First-principles data

A neutral Ga monovacancy (site 1 of 2) in AlAs4Ga2In (#82) (32-atom simulation cell, with respect to the elemental phases) was studied in HSE06 hybrid DFT (remark: doubtful: it includes the strain energy of another functional's geometry), where its formation enthalpy equals 4.31 eV.

Within BEEF-vdW, neutral Sn on the Ti site (site 3 of 3) in Ga2SnTi5 (#69) (32-atom simulation cell, with respect to the elemental phases) (remark: doubtful: it includes the strain energy of another functional's geometry) is found to have a formation enthalpy of 1.28 eV.

A neutral interstitial H atom in As3PS3Y8 (#166) (30-atom simulation cell, with respect to the elemental phases) was studied in GGA-PBEsol, where its formation enthalpy equals -0.63 eV.

A neutral vanadium monovacancy (4-fold site) in C3V4 (#65) (carbon-rich, 28 atoms/cell) was studied in GGA-PBEsol, where its formation enthalpy equals 3.10 eV.